First-principles data

Task: estimate the r2SCAN result for MgPb4Se5 (Immm).
Answer: transverse sound velocity vt of the polycrystalline aggregate 1.924 km s⁻¹ and Debye temperature from elastic constants 210.5 K

Q: What does PBEsol+DMFT give for C6MoSi4W (P3m1, trigonal)?
A: The largest long-lived d-shell local moment in the paramagnetic state is 0.161 μB, the maximum instantaneous local moment of a d shell is 1.750 μB and the mass enhancement m*/m is 1.060.

Task: estimate the r2SCAN result for Al3As5B2 (Imm2, orthorhombic) (ε_biax = +1.5% in the (100) plane).
Answer: strain energy Es 5.956 meV atom⁻¹ and mean in-plane stress (negative in compression) 3.288 GPa

Q: What does MACE-MPA-0 (machine-learned potential) give for C2Sc2Ta (C2/c, monoclinic)?
A: The bulk modulus is 143 GPa.

Q: What does r2SCAN give for NiO3Sr2 (Immm, orthorhombic)?
A: The ΔEf is -2.4 eV atom⁻¹.

Task: estimate the PBEsol result for C3NNbTi3 (Amm2, orthorhombic).
Answer: bulk modulus 288 GPa

Task: estimate the PBEsol result for Cd3HgTe6Zn2 (P3m1, trigonal) (at 0.5 gigapascals).
Answer: atomic volume 32 Å^3/atom

Q: What does HSE06 give for CsH2RbS2 (Pm, monoclinic) (ε_biax = +1.5% in the (100) plane)?
A: The calculated band-gap energy is 4.1 eV.

Task: estimate the r2SCAN result for CuMo2Ti3 (P4/mmm, tetragonal).
Answer: intrinsic resistivity at 300 K 40 μΩ·cm

Q: What does HSE06 give for Mg5S3SeTe (R3m)?
A: The ΔEf is -1.4 eV atom⁻¹.

Q: What does PBEsol+DMFT give for LiMnSb (P4/nmm, tetragonal) (remark: not the ground state)?
A: The largest long-lived d-shell local moment in the paramagnetic state is 3.798 μB and the maximum instantaneous local moment of a d shell is 3.902 μB.

Task: estimate the HSE06+D3 result for BrH3S (R3m, rhombohedral).
Answer: calculated lowest direct bandgap 5.740 eV